DFT results

B19 WIr [Pmma], evaluated at temperature T = 300 K; r²SCAN (remark: metallic, and in good metals electrons carry most of the heat; the lattice part leaves out scattering by electrons, so may be too high); electronic thermal conductivity LσT at 300 K (Wiedemann–Franz) 62 W/m-K; lattice thermal conductivity (κ_l) along [100] 42 W/m-K; b-axis lattice thermal conductivity 57 W/m-K; lattice thermal conductivity κ_l in the c direction 25 W/m-K
CrSi2-type tantalum digermanide, evaluated at temperature T = 300 K; r²SCAN (remark: metallic, and in good metals electrons carry most of the heat; the lattice part leaves out scattering by electrons, so may be too high); electronic thermal conductivity LσT at 300 K (Wiedemann–Franz) 17 W/m-K; lattice thermal conductivity (κ_l) along [100] 7.8 W/m-K; b-axis lattice thermal conductivity 7.8 W/m-K; lattice thermal conductivity κ_l in the c direction 11 W/m-K [experimental value: thermal conductivity 0.35 W/(cm K) (CrSi2 type, 298 K)]